At the transition-state theory on r2SCAN+rVV10 level, the reaction C8H11O2Si* + H2O → C8H12O3Si + H* at a full inhibitor layer of trimethoxy(phenyl)silane (bound by SiPh(OMe)3 + H* → SiC8H11O2* + CH4O; 2.5 per nm²) on amorphous HfO$_{2}$ surface bearing 6.7 OH groups per nm² (A = 1.19 nm², P = 10 Pa) (remark: this method missed its lab check on layers' densities and losses; a higher saddle may lie on the way; one patch of a glass that a learned potential made; the loss may only thin the layer; with estimated vibrations) shows a log10 of the net rate per site in s⁻¹ at 150 °C, for this reaction in the absence of competing ones of -7.5, a log10 of the net rate per site in s⁻¹ at 250 °C, for this reaction in the absence of competing ones of -5.5, a log10 of the net rate per site in s⁻¹ at 350 °C, for this reaction in the absence of competing ones of -4.0 and a log10 of the net rate per site in s⁻¹ at 450 °C, for this reaction in the absence of competing ones of -3.0.